DFT results

Q: What does EAM (force field) give for CoCuFeNi (space group Pmm2, orthorhombic)?
A: The volume is 11.4 Å³ per atom.

Q: What does r2SCAN give for GeLaMn2Si (space group I4mm, tetragonal) (no spin)?
A: The density of states within about 0.4 eV of the Fermi level is 1.237 states/eV per atom.

Task: estimate the PET-OMat-S (machine-learned potential) result for Au2CuGa2La (space group P-3m1, trigonal).
Answer: elastic constant C11 137.1 GPa, elastic constant C12 88.08 GPa, elastic constant C13 56.29 GPa, elastic constant C33 93.71 GPa and elastic constant C44 1.02 GPa

Task: estimate the LAK result for Cu2O4Zn (space group I41/amd, tetragonal) (remark: doubtful: it includes the strain energy of another functional's geometry).
Answer: energy relative to the I41/a structure -74.02 meV/atom

Task: estimate the QSGW result for NaO8P3 (space group C2/m, monoclinic) (-1% uniaxial strain along [001]).
Answer: calculated band gap 9.47 eV

Task: estimate the PBEsol result for BiNbO4 (space group Cmcm, orthorhombic).
Answer: onset of strong absorption (10 per μm) 3.634 eV, reflectance at 589 nm 16.68 %, refractive index at 589 nm 2.381, extinction coefficient at 589 nm 0.000, refractive index at 193 nm 2.444 and extinction coefficient at 193 nm 1.427

Q: What does PBEsol+DMFT give for MnIn2Al6 (space group P-62c)?
A: The largest lasting moment of a d shell in the paramagnet is 2.657 μB and the largest instantaneous moment of a d shell is 3.045 μB.

Task: estimate the GLLB-SC result for K2NiF4-type Ba2O4Zr (+1.5% shear strain between [001] and [100]) (remark: doubtful).
Answer: mean electron mass 0.63 electron masses